periodic stack of TiO2 and GeO2 (100) layers sharing one rutile lattice, 2 and 2 cation planes in turn, stress-free, space group Pmn21, the ideal rutile cell's axes, single domain at 0 K and fixed strain by LDA (remark: the same calculation in r2SCAN+rVV10 missed its lab check; undoped rutile TiO2 comes out much too soft) -> permittivity between fields of ±1 MV/cm (normal to the layers) 25.3, polarization induced by 1 MV/cm (normal to the layers) 2.15 μC/cm², energy density stored at 1 MV/cm (normal to the layers) 1.07 J/cm³
(Sc, Li) co-doped rutile TiO2 (1 Ti-site Sc and 1 interstitial Li in 8 f.u.), lowest arrangement found, stress-free, space group P-1, the ideal rutile cell's axes a ≤ b, single domain at 0 K and fixed strain by LDA (remark: the same calculation in r2SCAN+rVV10 missed its lab check; functionals disagree on whether it's polar; undoped rutile TiO2 comes out much too soft) -> permittivity between fields of ±1 MV/cm (along c) 130, polarization induced by 1 MV/cm (along c) 11.45 μC/cm², energy density stored at 1 MV/cm (along c) 5.38 J/cm³